With GFN1-xTB (tight binding), we obtain for W2S3Se (P21/m) a V/N of 17 Å³/atom. Calculations on PdLi2H4 (I4/mmm) (+1.5% isotropic strain within the (001) plane) with PBE yield a strain-induced change in total energy of 0.880 meV atom⁻¹ and a mean biaxial stress (tension positive) of 1.280 GPa.